Simulation summary

| Formula | Symmetry | Method | Principal component of the electric field gradient at the strontium site [×10²¹ V/m²] | EFG asymmetry parameter η at the Sr site | Magnitude of e²qQ/h at the Sr site [MHz] | Highest ν_NQR(Sr) [MHz] |
|---|---|---|---|---|---|---|
| SrC8 | Fddd, #70 | r2SCAN | -11.3 | 0.07 | 83.4 | 13.9 |